Computed values

We ran r²SCAN on Cu3As (I-43d) and found that its ωp is 2.17 eV, its vF,rms is 3.47 ×10⁵ m/s and its product of electrical resistivity ρ and carrier mean free path λ is 40.3 ×10⁻¹⁶ Ω m². We ran r2SCAN+rVV10 on Tl5SbSe6 (C2/m) and found that its ωp is 1.61 eV, its vF,rms is 3.84 ×10⁵ m/s, its product of electrical resistivity ρ and carrier mean free path λ is 77.3 ×10⁻¹⁶ Ω m², its lowest Drude plasma frequency is 1.33 eV, its largest principal value of ωp is 1.94 eV and its ρλ along the most favorable axis is 56.7 ×10⁻¹⁶ Ω m².